Simulation summary

matlockite-type CaHBr, 2D sheet, thickness 1 layer
functional: PBE
IP: 7.01 eV

Ca1 Mo1 O4 in I4<sub>1</sub>/a, no. 88, (001)-oriented surface, t<sub>film</sub> = 5.5 Å
functional: r2SCAN
IP: 7.69 eV

Al2 In4 Se3 Te3, 2D sheet
functional: PBE+D3(BJ)
remark: doubtful
IP: 5.30 eV

Bi1 Na6 Sb1 in P-6m2, no. 187, (11-20)-oriented surface, t<sub>film</sub> = 13.4 Å
functional: vdW-DF-cx
IP: 3.61 eV

As2 In3 P1 in C222<sub>1</sub>, no. 20, (110)-oriented surface, t<sub>film</sub> = 11.4 Å
functional: TPSS
IP: 4.92 eV

Ba1 S1 Se1 in Cc, no. 9, (010)-oriented surface, t<sub>film</sub> = 4.9 Å
functional: PBE
IP: 5.25 eV

Sb3Ga3Se6TeS2, sheet
functional: PBE
remark: doubtful
IP: 4.86 eV

Bi1 Cl1 Te1 in P6<sub>3</sub>mc, no. 186, 2D sheet, thickness of 3 layers
functional: PBE+D3(BJ)
remark: doubtful
IP: 6.85 eV

γ-P3N5 in Imm2, (100) surface, 3.9 Å film
functional: HSE06
IP: 5.22 eV

α-cristobalite SiO<sub>2</sub> in P4<sub>1</sub>2<sub>1</sub>2, no. 92, (001)-oriented surface, t<sub>film</sub> = 5.3 Å
functional: PBE
IP: 8.05 eV
measured: SiO2 (amorphous): ionisation energy = 9.4 eV

Si2GeSn in R3m, (11-20) surface, 6.1 Å film, hydrogen-capped
functional: HSE06
IP: 5.13 eV

rutile GeO2 in P42/mnm, (110) surface, 15.6 Å film
functional: r2SCAN+rVV10
IP: 8.18 eV

2H-WSSe, 2D sheet, thickness of 2 layers
functional: revTPSS
remark: doubtful
IP: 4.42 eV

ordered Ge<sub>0.5</sub>Si<sub>0.5</sub>O<sub>2</sub> in I4<sub>1</sub>md, no. 109, (110)-oriented surface, t<sub>film</sub> = 6.5 Å
functional: RPBE
IP: 8.23 eV

In3Al2P5 in R3m, (11-20) surface, 8.1 Å film
functional: PBE
IP: 5.35 eV

Hf2SnSO5, sheet
functional: RPBE
remark: doubtful
IP: 5.56 eV

Sb2Te3 in Pnma, sheet, 1 layer
functional: LDA
IP: 4.87 eV

BiSbS3 in R3m, sheet, 1 layer
functional: LDA
IP: 6.32 eV

In3Te2S, sheet
functional: HSE06@PBE
remark: doubtful
IP: 5.79 eV

Ba1 S2 Sn1, slab cut parallel to the (010) plane, ca. 12 Å thick, outermost barium exchanged for calcium
functional: HSE06@PBE
IP: 4.72 eV

Ag2 S1 in Cmcm, no. 63, (010)-oriented surface, t<sub>film</sub> = 3.7 Å
functional: PBE
IP: 5.79 eV

Ge2 Sb2 Te5 in Cm, no. 8, (010)-oriented surface, t<sub>film</sub> = 12.2 Å
functional: PBE
IP: 4.58 eV

orthorhombic SiP, 2D sheet, thickness 1 layer
functional: optB88-vdW
IP: 6.05 eV

Ge1 Se1 Sn2 Te2 in P3m1, no. 156, (11-20)-oriented surface, t<sub>film</sub> = 8.5 Å
functional: TPSS
IP: 4.75 eV

γ-CuBr in F-43m, no. 216, (110)-oriented surface, t<sub>film</sub> = 8.1 Å
functional: LDA
remark: doubtful: this method may have relaxed the cell to another structure than the given one
IP: 5.53 eV

cubic GaSb, (110)-oriented surface, t<sub>film</sub> = 8.6 Å
functional: LAK
IP: 4.66 eV
measured: ionisation energy = 4.76 eV (single crystal, (110) face, photoelectric threshold)

MgO in Fm-3m, (110) surface, 4.5 Å film
functional: LAK
IP: 4.72 eV
measured: MgO (Fm-3m): ionisation energy = 6.7 eV (MIES)

beta-SiC, (110)-oriented surface, H-terminated 4.6 Å slab
functional: PBE
IP: 5.25 eV

alpha-Ga<sub>2</sub>O<sub>3</sub> in R-3c, no. 167, (0001)-oriented surface, t<sub>film</sub> = 4.5 Å
functional: PBE+D3
IP: 6.17 eV

rutile HfO<sub>2</sub>, (001)-oriented surface, t<sub>film</sub> = 19.4 Å
functional: vdW-DF-cx
IP: 5.77 eV

rocksalt NaF, (001)-oriented surface, t<sub>film</sub> = 13.9 Å
functional: revPBE+D3(BJ)
IP: 6.71 eV

B1 N1 in P-6m2, no. 187, 2D sheet, thickness of 2 layers
functional: PBE
remark: doubtful
IP: 5.86 eV